Computed values

Calculations on a Ga atom (bonded to 4 O at 1.83 to 1.86 Å) in a-Ga-Zn-O (cation ratio Ga:Zn = 2:1) (defect-free quenched configuration #5) with r²SCAN with semicore states (remark: such values missed their lab check; a learned potential made the glass) yield a quadrupole coupling C_Q of ⁷¹Ga of -8.1 MHz.
With RPBE//rev-vdW-DF2, we obtain for SiBr3Cl(ads) → SiBr2Cl(ads) + Br(ads) on tetragonal MoSi2(110) (Mo/Si termination) (remark: the barrier may be too low, as DFT didn't follow the whole path) an activation barrier from the adsorbed reactant of 0.21 eV and an energy of the transition state relative to the gas-phase reactant of -0.72 eV.
Calculations on Fe interstitial migration in vanadium nitride (VN) (P-6m2, #187) with optB86b-vdW on r²SCAN geometries (remark: not checked against measurements) yield a migration barrier (in all three dimensions) of 2.10 eV and a solution energy at the highest saddle (against bulk Fe) of 9.47 eV.
Calculations on a pair made of Sn at the Ga position and H in an interstitial position in gallium arsenide (GaAs) (charge +1, spin 1/2, about C3v symmetry, nucleus: Ga with 4 As at 2.45 to 2.47 Å, 6.91 Å from the atom with the most spin, mean of 3 alike) with r²SCAN on HSE06 geometries (remark: this charge is never the stable one; the isotropic part lacks core polarization; in a test radical the isotropic part was over 25% off the all-electron value) yield an isotropic ⁶⁹Ga hyperfine coupling a of 14.7 MHz and an axial ⁶⁹Ga hyperfine coupling b (A∥ = a + 2b) of 0.47 MHz.
Calculations on an O self-interstitial in zinc oxide (ZnO) (spin magnetic moments of 1 and 0 μB in charge states +1 and 0, respectively) with DD-r²SCAN (remark: such barriers missed their lab check, and real ones can be far lower) yield a classical capture barrier from the configuration-coordinate curves (electron capture at charge +1) of 0.14 eV, a Marcus capture barrier (electron capture at charge +1) of 0.25 eV, a classical capture barrier from the configuration-coordinate curves (hole capture at charge 0) of 0.00 eV and a Marcus capture barrier (hole capture at charge 0) of 0.01 eV.
Calculations on 2H-MoSe2 (P63/mmc) with Tc on 4.17% of the Mo sites (6.7×10²⁰ cm⁻³) (bulk layered crystal, periodic array of neutral dopants, at the undoped r2SCAN+rVV10 lattice, site symmetry mm2, no spin-orbit coupling) with r²SCAN on r²SCAN+rVV10 geometries (remark: not checked against measurements; another form is close in energy, and other methods may prefer it) yield a theoretical mean energy of the majority-spin Tc d level in the gap (above the valence band edge) of 0.66 eV, a theoretical bottom of the majority-spin Tc d level in the gap (above the valence band edge) of 0.54 eV, a theoretical top of the majority-spin Tc d level in the gap (above the valence band edge) of 0.73 eV, a filling of the majority-spin Tc d level in the gap of 100 % and a share on Tc of the majority-spin Tc d level in the gap of 28 %.
With HSE06//r²SCAN+rVV10, we obtain for the reaction H2O(g) → O(surface) + H2(g) on H-passivated Ge(111), one H per top Ge, with 1.6 nm⁻² O added by adsorption (simulation cell with a 1.25 nm² cross-section parallel to the surface) (remark: r2SCAN+rVV10 missed its lab check on metals) a mean reaction energy (from zero up to this coverage) of 0.14 eV.
With TASK on r²SCAN geometries, we obtain for ZnSe (F-43m) with Li replacing 3.12% of the Zn atoms (6.9×10²⁰ cm⁻³) (periodic neutral impurities, r2SCAN lattice of the undoped host, spin-orbit coupling neglected) (remark: not checked against measurements) a Fermi level below the valence band edge of 0.138 eV and a Fermi level below the conduction band edge of 3.008 eV.
With r²SCAN+rVV10//rev-vdW-DF2, we obtain for bond cleavage in Mo(NH3)P* yielding Mo(NH3)* and P* on the Mo/N-terminated (001) facet of β-phase Mo2N (remark: the same calculation in rev-vdW-DF2 missed its lab check; an earlier saddle may be higher; no saddle was found on the path) an energy of the proposed path's top above the adsorbed reactant of 0.50 eV.
Calculations on the reaction CH3CH2OH* → CH3CHOH* + H* on Ru(0001) precovered with 0.6 cymene per nm² (1.59 nm² cell, cymene: p-cymene) with r²SCAN+rVV10//rev-vdW-DF2 (remark: the same calculation in rev-vdW-DF2 missed its lab check on clean surfaces' barriers) yield an activation barrier from the adsorbed reactant of 0.63 eV and a reverse activation barrier from the separately adsorbed products of 0.84 eV.
With LAK on r²SCAN geometries, we obtain for a Zn atom (bonded to 3 O and 1 H; to 4 O without the defect; 1.76 Å from the defect) at an O vacancy holding one H (charge +1; as H on metal; the missing O was bonded to 1 Ga and 3 Zn; nearest metals Ga at 1.8 Å, Zn at 2.1 Å, Zn at 2.6 Å, Zn at 2.8 Å and Ga at 3.2 Å) in a-Ga-Zn-O (cation ratio Ga:Zn = 1:5) (remark: such values missed their lab check; a learned potential made the glass) a quadrupole coupling C_Q of ⁶⁷Zn of 24.3 MHz.
With PBEsol on HSE06 geometries, we obtain for a pair made of Ga at the Al position and a N self-interstitial in aluminum nitride (AlN) (q = +1, S = 1, approx. Cs point group) (remark: such values missed their lab check; not corrected for spin contamination; values under 150 MHz may be the supercell's) a zero-field splitting D (spin-spin part only) of 15859 MHz and a size of the zero-field splitting E (spin-spin part only) of 22 MHz.
Calculations on the gas-phase dissociative electron attachment e⁻ + VH(OEt)3 → V(OEt)3 + H⁻ with B2GP-PLYP-D3(BJ)//ωB97X-D3(BJ) (remark: not checked against measurements) yield a thermochemical threshold energy at 0 K of 1.78 eV.
With DD-r²SCAN, we obtain for a pair made of Mg at the Hf position and H in an interstitial position in HZO (HfZrO4) (Pc, #7) (spin-polarized, total moment 1 μB at charge state 0 and 0 μB at charge state -1, not the lowest-energy structure but a metastable one at charge state -1) (remark: one charge is never the lowest (negative U); from an extrapolated curve; such barriers missed their lab check, and real ones can be far lower) a Marcus capture barrier (electron capture at charge 0) of 2.13 eV.
Calculations on Ni at the Y position in cubic yttrium oxide (Y site, CN = 6 (O), d_avg = 2.28 Å, M = 1 μB (q = 0), 2 μB (q = -1)) with HSE06 (remark: the host also self-traps holes; such energies were too low in their lab check) yield a vertical photoionization energy (hole release from charge 0) of 2.79 eV.
With DD-RSH-CAM, we obtain for Pt at the In position in Al3As4In (P-43m, #215) (alloy with an ordered atomic arrangement) a distance from the Pt atom to its nearest neighbour, As (charge -1) of 2.44 Å, a displacement of the Pt atom from the lattice site (charge -1) of 0.19 Å, a distance from the Pt atom to its nearest neighbour, As (charge -2) of 2.45 Å, a displacement of the Pt atom from the lattice site (charge -2) of 0.01 Å, a distance from the Pt atom to its nearest neighbour, Al (charge -3) of 2.46 Å and a displacement of the Pt atom from the lattice site (charge -3) of 0.56 Å.
Calculations on a Zn atom (bonded to 5 O; 3.54 Å from the defect) at interstitial H (charge -1; as a hydroxyl; nearest metals Zn at 2.3 Å, Zn at 2.5 Å, Zn at 2.5 Å, Zn at 2.5 Å and In at 2.8 Å) in a-In-Zn-O (cation ratio In:Zn = 1:5) with r2SCAN (remark: such values missed their lab check; a learned potential made the glass; it may ionize in a larger cell; metals trap two of the electrons, and in HSE06 such forms are almost never as stable as charge +1; includes a lasting rearrangement of the glass) yield a quadrupole coupling C_Q of ⁶⁷Zn of 11.7 MHz and a field-gradient asymmetry η of 0.57.
With r²SCAN+rVV10, we obtain for BaTiO3 perovskite with 2 Gd on Ba sites and 1 barium vacancy per 8 f.u. (most stable of the configurations tested, unstressed P4mm structure) (remark: not checked against measurements; functionals give different forms of the perovskite cell; 4f levels left out) a theoretical band gap of 2.33 eV.
With transition-state theory on RPBE//r²SCAN+rVV10, we obtain for the reaction O-SiH2(SiH3)* + H2O → O-SiH2(OH)* + SiH4 (co-reactant's ligand exchange; following O-H* + Si3H8 → O-SiH2(SiH3)* + SiH4; the grafted Si is bonded to one O of the surface) on α-cristobalite SiO2(101) with a single-silanol surface concentration of 4.9 × 10¹⁴ cm⁻² (calculated in a cell of 1.63 square nanometers) (remark: r2SCAN+rVV10 missed its lab check on barriers) a log10 of the rate constant of crossing the barrier in s⁻¹ (from the adsorbed state, 300 °C) of -1.9 and a log10 of the rate constant of crossing the barrier in s⁻¹ (from the adsorbed state, 400 °C) of 0.1.
With r²SCAN+rVV10//rev-vdW-DF2, we obtain for H2 adsorbed on the (211) surface of iridium precovered with 2.2 hfac per nm² (1.82 nm² cell, hfac: hexafluoroacetylacetonate) (remark: the same calculation in rev-vdW-DF2 missed its lab check on clean surfaces; it may split as it lands) an adsorption energy (negative if bound) of -0.42 eV.
With PBEsol at r²SCAN's lattice, we obtain for a pair made of an O self-interstitial and an O self-interstitial in beta-gallium oxide (q = 0 e, O site (CN = 3), C1 symmetry, approximately Cs) a bond length O-O (the 2nd shortest at the defect, 80-site cell, one k-point) of 1.464 Å and a bond length O-O (the shortest at the defect, 80-site cell, one k-point) of 1.462 Å.
With r²SCAN on HSE06 geometries, we obtain for a pair made of a substitutional Bi impurity and a substitutional Pt impurity in silicon (Si) (charge 0, spin 1/2, about Cs symmetry, nucleus: Si with 3 Si at 2.34 Å and 1 Bi at 2.62 Å, 4.34 Å from the atom with the most spin, mean of 2 alike) (remark: the ground state is unsure) a net spin on the atom (in its Voronoi cell) of 0.042 electrons.
With LC-ωPBE-D3(BJ)/SMD//B3LYP-D4, we obtain for the breaking of the Ga-O bond by aqueous F⁻ in gallium silicate modeled as the cluster Ga(OH)2(H2O)-OSi(OH)3 (3 additional explicit waters, etchant concentration 1 mol L⁻¹, via initial coordination of the entering ligand to the metal, not the lowest route located) (remark: this method missed its lab check; the metal has fewer neighbors than in many solids, so may react far more easily than its film; the metal may hold too few waters; ωB97M-V's barriers on metals are below measured ones; forms with a further bridge, which can be much lower, were left out) a Gibbs energy barrier at 25 °C (largest rise from the reactants or any minimum reached first) of 55.8 kJ/mol.
With PBE0-D3(BJ)/SMD//B3LYP-D4, we obtain for the aqueous cleavage of the Si-O bond of Si(OSiH3)3-OH (a cluster model of SiO2) by water (helped by H2PO4⁻) (3 further explicit waters, etchant at 1 mol/L, associative path) (remark: this method missed its lab check) a Gibbs energy of the reactant complex relative to the separated reactants (25 °C) of 12.2 kJ/mol, a Gibbs energy of the first transition state relative to the separated reactants (Si-O forms, 25 °C) of 56.3 kJ/mol, a Gibbs energy of the first intermediate relative to the separated reactants (adduct, 25 °C) of 50.7 kJ/mol, a Gibbs energy of the second transition state relative to the separated reactants (H transfer, 25 °C) of 52.6 kJ/mol, a Gibbs energy of the second intermediate relative to the separated reactants (adduct, 25 °C) of 53.3 kJ/mol and a Gibbs energy of the third intermediate relative to the separated reactants (adduct, 25 °C) of 51.6 kJ/mol.